formula & system & method & remark & result \\
\hline
the reaction cyclo[CH(SiCl2)CHCHCHCH]* → (Cp)* + SiCl2* on Si-terminated tetragonal MoSi2(112) & - & harmonic transition-state theory on RPBE//rev-vdW-DF2 & the surface itself rearranges & log₁₀ of the forward rate constant k$_{f}$ (s⁻¹) at 200 °C 2.3; log₁₀ of the forward rate constant k$_{f}$ (s⁻¹) at 300 °C 4.4; log₁₀ of the forward rate constant k$_{f}$ (s⁻¹) at 400 °C 5.8; lg(k$_{rev}$/s⁻¹) at 300 °C, site-normalised, unit coverages 5.6 \\
the reaction Ru(C2H5)(CO)* → Ru(CO)* + C2H5* on Ru(0001) & - & harmonic transition-state theory on rev-vdW-DF2 & this method missed its lab check on barriers & log₁₀ of the forward rate constant k$_{f}$ (s⁻¹) at 200 °C 7.0; log₁₀ of the forward rate constant k$_{f}$ (s⁻¹) at 300 °C 8.1; log₁₀ of the forward rate constant k$_{f}$ (s⁻¹) at 400 °C 8.8; lg(k$_{rev}$/s⁻¹) at 300 °C, site-normalised, unit coverages 9.8 \\
the reaction NH3* + Br* → NH2* + HBr* on Al-terminated Al3Ta(110) & - & harmonic transition-state theory on optB88-vdW//rev-vdW-DF2 & the same calculation in rev-vdW-DF2 missed its lab check on barriers; a lower minimum lies just before the saddle & base-10 logarithm of the per-site forward rate constant in s⁻¹ at 200 °C and unit coverages -1.6; base-10 logarithm of the per-site forward rate constant in s⁻¹ at 300 °C and unit coverages 0.7; base-10 logarithm of the per-site forward rate constant in s⁻¹ at 400 °C and unit coverages 2.4 \\
CH$_{3}$CCH(ads) → CH$_{3}$CC(ads) + H(ads) on Al-terminated γ-TiAl(110) & - & harmonic transition-state theory on r2SCAN+rVV10//rev-vdW-DF2 & the same calculation in rev-vdW-DF2 missed its lab check on barriers; the slab's lower magnetic state isn't used & log₁₀ of the forward rate constant k$_{f}$ (s⁻¹) at 200 °C 8.5; log₁₀ of the forward rate constant k$_{f}$ (s⁻¹) at 300 °C 9.4; log₁₀ of the forward rate constant k$_{f}$ (s⁻¹) at 400 °C 10.0; lg(k$_{rev}$/s⁻¹) at 300 °C, site-normalised, unit coverages 5.4; log10 γ at 300 °C, γ = reaction probability per gas-surface collision 0.0 \\
SiH$_{2}$* dissociation to SiH* + H* at the (110) surface of molybdenum & - & harmonic transition-state theory on rev-vdW-DF2 & this method missed its lab check on barriers & log₁₀ of the forward rate constant k$_{f}$ (s⁻¹) at 200 °C 11.5; log₁₀ of the forward rate constant k$_{f}$ (s⁻¹) at 300 °C 11.7; log₁₀ of the forward rate constant k$_{f}$ (s⁻¹) at 400 °C 11.9; lg(k$_{rev}$/s⁻¹) at 300 °C, site-normalised, unit coverages 8.6 \\
CHNC(CH$_{3}$)NCH* → CHNC(CH$_{3}$)NC* + H* on Al/Co-terminated CoAl(110) & - & harmonic transition-state theory on r2SCAN+rVV10//rev-vdW-DF2 & the same calculation in rev-vdW-DF2 missed its lab check on barriers; the slab's lower magnetic state isn't used & log₁₀ of the forward rate constant k$_{f}$ (s⁻¹) at 200 °C 10.1; log₁₀ of the forward rate constant k$_{f}$ (s⁻¹) at 300 °C 10.6; log₁₀ of the forward rate constant k$_{f}$ (s⁻¹) at 400 °C 11.0; lg(k$_{rev}$/s⁻¹) at 300 °C, site-normalised, unit coverages 4.7 \\
direct dissociation of CF* to adsorbed C and adsorbed F over W(110) & - & harmonic transition-state theory on RPBE//rev-vdW-DF2 & - & log₁₀ of the forward rate constant k$_{f}$ (s⁻¹) at 200 °C 4.2; log₁₀ of the forward rate constant k$_{f}$ (s⁻¹) at 300 °C 5.7; log₁₀ of the forward rate constant k$_{f}$ (s⁻¹) at 400 °C 6.8; lg(k$_{rev}$/s⁻¹) at 300 °C, site-normalised, unit coverages -3.5 \\
reaction Ti(Cp)* + H* → Ti* + CpH* on Si-terminated TiSi(210) (axes b < c < a) & - & harmonic transition-state theory on rev-vdW-DF2 & this method missed its lab check on barriers; a lower minimum lies just before the saddle; only an estimate, as no saddle converged & base-10 logarithm of the per-site forward rate constant in s⁻¹ at 200 °C and unit coverages -16.9; base-10 logarithm of the per-site forward rate constant in s⁻¹ at 300 °C and unit coverages -11.5; base-10 logarithm of the per-site forward rate constant in s⁻¹ at 400 °C and unit coverages -7.8 \\
Ti(HCl)(NH)Cl* formation from Ti(NH$_{2}$)Cl$_{2}$* on N/Ti-terminated TiN(100) & - & harmonic transition-state theory on rev-vdW-DF2 & this method missed its lab check on barriers & log₁₀ of the forward rate constant k$_{f}$ (s⁻¹) at 200 °C -12.2; log₁₀ of the forward rate constant k$_{f}$ (s⁻¹) at 300 °C -7.6; log₁₀ of the forward rate constant k$_{f}$ (s⁻¹) at 400 °C -4.3; log10(k$_{rev}$/s⁻¹) at 300 °C 12.1 \\
the reaction Al(C2H5)2(acac)* → Al(C2H5)2* + acac* on Al/Sc-terminated Al3Sc(111) & acac: acetylacetonate & harmonic transition-state theory on rev-vdW-DF2 & this method missed its lab check on barriers; DFT didn't follow the whole path & log₁₀ of the forward rate constant k$_{f}$ (s⁻¹) at 200 °C 8.0; log₁₀ of the forward rate constant k$_{f}$ (s⁻¹) at 300 °C 8.9; log₁₀ of the forward rate constant k$_{f}$ (s⁻¹) at 400 °C 9.6; lg(k$_{rev}$/s⁻¹) at 300 °C, site-normalised, unit coverages 6.0; log10 γ at 300 °C, γ = reaction probability per gas-surface collision 0.0 \\
reaction Cu(cod)* + O* → Cu* + cyclo[CH(O)CH2CH2CHCHCH2CH2CH]* on Cu(111) & cod: 1,5-cyclooctadiene & harmonic transition-state theory on optB88-vdW//rev-vdW-DF2 & the same calculation in rev-vdW-DF2 missed its lab check on barriers; the saddle is only one stage's, and another may be higher; the barrier may be too low, as DFT didn't follow the whole path; DFT didn't follow the whole path & base-10 logarithm of the per-site forward rate constant in s⁻¹ at 200 °C and unit coverages -1.3; base-10 logarithm of the per-site forward rate constant in s⁻¹ at 300 °C and unit coverages 1.0; base-10 logarithm of the per-site forward rate constant in s⁻¹ at 400 °C and unit coverages 2.5; lg(k$_{rev}$/s⁻¹) at 300 °C, site-normalised, unit coverages 9.2 \\
reaction cyclo[CH(Si)CHCHCHCH]* → (Cp)* + Si* on Si-terminated CoSi2(111) & - & harmonic transition-state theory on r2SCAN+rVV10//rev-vdW-DF2 & the same calculation in rev-vdW-DF2 missed its lab check on barriers & log₁₀ of the forward rate constant k$_{f}$ (s⁻¹) at 200 °C 4.1; log₁₀ of the forward rate constant k$_{f}$ (s⁻¹) at 300 °C 5.6; log₁₀ of the forward rate constant k$_{f}$ (s⁻¹) at 400 °C 6.7; lg(k$_{rev}$/s⁻¹) at 300 °C, site-normalised, unit coverages 7.5 \\
scission of surface-bound CHCHCHCHC into surface-bound CHCHCHC and CH on Rh(111) & - & harmonic transition-state theory on optB88-vdW//rev-vdW-DF2 & the same calculation in rev-vdW-DF2 missed its lab check on barriers & log₁₀ of the forward rate constant k$_{f}$ (s⁻¹) at 200 °C 1.7; log₁₀ of the forward rate constant k$_{f}$ (s⁻¹) at 300 °C 3.7; log₁₀ of the forward rate constant k$_{f}$ (s⁻¹) at 400 °C 5.2; lg(k$_{rev}$/s⁻¹) at 300 °C, site-normalised, unit coverages 4.0 \\
the reaction SiCl2F2* → SiCl2F* + F* on Si-terminated Mo3Si(110) & - & harmonic transition-state theory on rev-vdW-DF2 & this method missed its lab check on barriers; DFT didn't follow the whole path & log₁₀ of the forward rate constant k$_{f}$ (s⁻¹) at 200 °C 8.6; log₁₀ of the forward rate constant k$_{f}$ (s⁻¹) at 300 °C 9.2; log₁₀ of the forward rate constant k$_{f}$ (s⁻¹) at 400 °C 9.6; lg(k$_{rev}$/s⁻¹) at 300 °C, site-normalised, unit coverages 2.4; log10 γ at 300 °C, γ = reaction probability per gas-surface collision -4.2 \\
CH$_{2}$CH* → C$_{2}$H$_{2}$* + H* on Ni/Si-terminated NiSi(111) & - & harmonic transition-state theory on RPBE//rev-vdW-DF2 & - & log₁₀ of the forward rate constant k$_{f}$ (s⁻¹) at 200 °C -1.4; log₁₀ of the forward rate constant k$_{f}$ (s⁻¹) at 300 °C 1.2; log₁₀ of the forward rate constant k$_{f}$ (s⁻¹) at 400 °C 3.0; lg(k$_{rev}$/s⁻¹) at 300 °C, site-normalised, unit coverages 2.2 \\
CCCCC(a) → CCCC(a) + C(a) on the iridium (211) surface & - & harmonic transition-state theory on r2SCAN+rVV10//rev-vdW-DF2 & the same calculation in rev-vdW-DF2 missed its lab check on barriers & log₁₀ of the forward rate constant k$_{f}$ (s⁻¹) at 200 °C -1.6; log₁₀ of the forward rate constant k$_{f}$ (s⁻¹) at 300 °C 0.9; log₁₀ of the forward rate constant k$_{f}$ (s⁻¹) at 400 °C 2.6; lg(k$_{rev}$/s⁻¹) at 300 °C, site-normalised, unit coverages -4.6 \\
reaction Mo((CH3)3CN)2(N(CH3)2)2* → Mo(CH3C(CH2)(CH3)N)((CH3)3CN)(N(CH3)2)2* + H* on Mo/N-terminated β-Mo2N(001) & - & harmonic transition-state theory on RPBE//rev-vdW-DF2 & the program warned about an electronic state & log₁₀ of the forward rate constant k$_{f}$ (s⁻¹) at 200 °C 3.2; log₁₀ of the forward rate constant k$_{f}$ (s⁻¹) at 300 °C 4.7; log₁₀ of the forward rate constant k$_{f}$ (s⁻¹) at 400 °C 5.8; lg(k$_{rev}$/s⁻¹) at 300 °C, site-normalised, unit coverages 3.8; log10 γ at 300 °C, γ = reaction probability per gas-surface collision -12.7 \\
HCHO* → CH$_{2}$* + O* on the Si-terminated C54-TiSi$_{2}$(111) surface & - & harmonic transition-state theory on optB88-vdW//rev-vdW-DF2 & the same calculation in rev-vdW-DF2 missed its lab check on barriers & log₁₀ of the forward rate constant k$_{f}$ (s⁻¹) at 200 °C 7.8; log₁₀ of the forward rate constant k$_{f}$ (s⁻¹) at 300 °C 8.8; log₁₀ of the forward rate constant k$_{f}$ (s⁻¹) at 400 °C 9.4; lg(k$_{rev}$/s⁻¹) at 300 °C, site-normalised, unit coverages -1.0; log10 γ at 300 °C, γ = reaction probability per gas-surface collision 0.0 \\
reaction Cu(iPr-amd)* → Cu(CH3CH(CH2)NC(CH3)NCH(CH3)CH3)* + H* on Al-terminated θ-CuAl2(001) & iPr-amd: N,N'-diisopropylacetamidinate & harmonic transition-state theory on optB88-vdW//rev-vdW-DF2 & the same calculation in rev-vdW-DF2 missed its lab check on barriers & log₁₀ of the forward rate constant k$_{f}$ (s⁻¹) at 200 °C -2.1; log₁₀ of the forward rate constant k$_{f}$ (s⁻¹) at 300 °C 0.4; log₁₀ of the forward rate constant k$_{f}$ (s⁻¹) at 400 °C 2.2; lg(k$_{rev}$/s⁻¹) at 300 °C, site-normalised, unit coverages 0.9; log10 γ at 300 °C, γ = reaction probability per gas-surface collision 0.0 \\
the reaction N2* → 2 N* on Al-terminated Al3Ti(110) & - & harmonic transition-state theory on rev-vdW-DF2 & this method missed its lab check on barriers & log₁₀ of the forward rate constant k$_{f}$ (s⁻¹) at 200 °C 10.3; log₁₀ of the forward rate constant k$_{f}$ (s⁻¹) at 300 °C 10.8; log₁₀ of the forward rate constant k$_{f}$ (s⁻¹) at 400 °C 11.2; lg(k$_{rev}$/s⁻¹) at 300 °C, site-normalised, unit coverages -6.3; log10 γ at 300 °C, γ = reaction probability per gas-surface collision -0.2 \\
scission of NH* to H* + N* on MnP-structured RhSi(011) with Si termination (axes b < a < c) & - & harmonic transition-state theory on rev-vdW-DF2 & this method missed its lab check on barriers & log₁₀ of the forward rate constant k$_{f}$ (s⁻¹) at 200 °C -2.7; log₁₀ of the forward rate constant k$_{f}$ (s⁻¹) at 300 °C 0.1; log₁₀ of the forward rate constant k$_{f}$ (s⁻¹) at 400 °C 2.0; lg(k$_{rev}$/s⁻¹) at 300 °C, site-normalised, unit coverages 4.5 \\
scission of surface-bound CH$_{3}$CH(CH$_{3}$)NCHCO into surface-bound CH$_{3}$CH(CH$_{3}$)NCH and CO on Ni(111) & - & harmonic transition-state theory on r2SCAN+rVV10//rev-vdW-DF2 & the same calculation in rev-vdW-DF2 missed its lab check on barriers & log₁₀ of the forward rate constant k$_{f}$ (s⁻¹) at 200 °C 9.2; log₁₀ of the forward rate constant k$_{f}$ (s⁻¹) at 300 °C 9.9; log₁₀ of the forward rate constant k$_{f}$ (s⁻¹) at 400 °C 10.5; lg(k$_{rev}$/s⁻¹) at 300 °C, site-normalised, unit coverages 1.4 \\
dissociation step Si$_{2}$H$_{6}$(a) → 2 SiH$_{3}$(a) on IrSi(011) with an outermost Si layer (cell edges b < a < c) & - & harmonic transition-state theory on rev-vdW-DF2 & this method missed its lab check on barriers; it probably has a faster way to split; only an estimate, as no saddle converged; further bonds break past the saddle & log₁₀ of the forward rate constant k$_{f}$ (s⁻¹) at 200 °C 6.0; log₁₀ of the forward rate constant k$_{f}$ (s⁻¹) at 300 °C 7.0; log₁₀ of the forward rate constant k$_{f}$ (s⁻¹) at 400 °C 7.6; lg(k$_{rev}$/s⁻¹) at 300 °C, site-normalised, unit coverages -13.0; log10 γ at 300 °C, γ = reaction probability per gas-surface collision -4.8 \\
the reaction Ir(PF3)* → Ir* + PF3* on Al/Ir-terminated IrAl(110) & - & harmonic transition-state theory on rev-vdW-DF2 & this method missed its lab check on barriers; no saddle, as the path falls straight to the products & log₁₀ of the forward rate constant k$_{f}$ (s⁻¹) at 200 °C 0.7; log₁₀ of the forward rate constant k$_{f}$ (s⁻¹) at 300 °C 2.7; log₁₀ of the forward rate constant k$_{f}$ (s⁻¹) at 400 °C 4.1; lg(k$_{rev}$/s⁻¹) at 300 °C, site-normalised, unit coverages 3.2 \\
the reaction TaBr5* → TaBr4* + Br* on Si-terminated TaSi2(10-12) & - & harmonic transition-state theory on optB88-vdW//rev-vdW-DF2 & the same calculation in rev-vdW-DF2 missed its lab check on barriers & log₁₀ of the forward rate constant k$_{f}$ (s⁻¹) at 200 °C 11.1; log₁₀ of the forward rate constant k$_{f}$ (s⁻¹) at 300 °C 11.4; log₁₀ of the forward rate constant k$_{f}$ (s⁻¹) at 400 °C 11.5; lg(k$_{rev}$/s⁻¹) at 300 °C, site-normalised, unit coverages 3.8; log10 γ at 300 °C, γ = reaction probability per gas-surface collision 0.0 \\
formation of TaCl$_{4}$* and an adsorbed nitrogen atom from TaNCl$_{4}$* on nitrogen-terminated ε-TaN(10-11) & - & harmonic transition-state theory on r2SCAN+rVV10//rev-vdW-DF2 & the same calculation in rev-vdW-DF2 missed its lab check on barriers; the barrier may be far too high, as the path may not begin at the reactant's lowest pose; only an estimate, as no saddle converged & log₁₀ of the forward rate constant k$_{f}$ (s⁻¹) at 200 °C 5.7; log₁₀ of the forward rate constant k$_{f}$ (s⁻¹) at 300 °C 6.7; log₁₀ of the forward rate constant k$_{f}$ (s⁻¹) at 400 °C 7.4; lg(k$_{rev}$/s⁻¹) at 300 °C, site-normalised, unit coverages -1.5 \\